optB88-vdW gives rhombohedral Ta5C3As2 in R-3m, rhombohedral a DOS near E_F (about ±0.2 eV) of 0.413 states/eV per atom.
DFT (PBEsol) predicts that monoclinic Ag2Au6BiSb in C2, monoclinic has a DOS near E_F (about ±0.2 eV) of 0.371 states/eV per atom.
When ZnO (P63mc) is measured, the band gap is 3.34 eV. HSE06 hybrid DFT predicts that rhombohedral ZnO in R3m, rhombohedral has a calculated band gap of 2.41 eV.
PET-OMat-S (machine-learned potential) predicts that cubic NbCo4Pt in F-43m, cubic has a longitudinal wave speed c_L in a polycrystal of 5.203 km s⁻¹, a shear sound speed (polycrystalline) of 2.783 km s⁻¹ and an elastic Debye temperature θ_D of 397.9 K.